Simulation summary

crystal  space group  theory  result
strontium metatantalate  C2/m  r2SCAN  electron mass (along b) 0.60 m_e; electron mass (normal to the bc plane) 1.8 m_e; electron mass (along c) 6.1 m_e
GaSBr  Pmn21  r2SCAN+rVV10  electron mass (along a) 0.25 m_e; electron mass (along c) 0.47 m_e; electron mass (along b) 0.56 m_e
Ag₂HgGeS₄  Pc  r2SCAN  electron mass (at 5° from a) 0.14 m_e; electron mass (across that direction) 0.15 m_e
SrTm₂O₄  Pnma  r2SCAN  electron mass (along b) 0.48 m_e; electron mass (along c) 0.80 m_e; electron mass (along a) 1.2 m_e
C₈H₁₄CoO₁₂  P1̄  r2SCAN+U+rVV10  electron mass (at 10° from b) 2.2 m_e; electron mass (at 10° from a) 3.2 m_e; electron mass (at 2° from the normal to the ab plane) 38 m_e
C₁₁H₁₁BrN₂O₂  P2₁  r2SCAN+rVV10  electron mass (along a) 1.0 m_e; electron mass (along b) 5.8 m_e; electron mass (normal to the ab plane) 24 m_e
Ca₃SbP  R3c  r2SCAN+rVV10  electron mass (in the ab plane) 1.5 m_e; electron mass (along c) 1.2 m_e
V2MoO8  Cmm2  r2SCAN+rVV10  electron mass (along a) 0.54 m_e; electron mass (along b) 3.1 m_e; electron mass (along c) 5.2 m_e
C12H16Br2N4NiO4  P21/c  r2SCAN+rVV10  electron mass (along b) 2.2 m_e; electron mass (along a) 3.6 m_e
KCeTe4  P4/nbm  r2SCAN+rVV10  electron mass (in the ab plane) 1.1 m_e; electron mass (along c) 37 m_e
CsAsCl₄  P2₁  r2SCAN+rVV10  electron mass (along b) 0.23 m_e
C₁₆H₃₈I₂N₄O₂  P1̄  r2SCAN+rVV10  electron mass (at 3° from [1−10]) 9.2 m_e